DFT results

[r²SCAN] BaSrZn₂SiSn (space group #156), (112̄0) face, 6.7 Å thick film: work function = 3.48 eV
[HISS] RhCu₅Al₆ (space group #65), (010) face, 18.9 Å thick film (remark: doubtful: it includes the strain energy of another functional's geometry): surface energy = 1.20 J/m2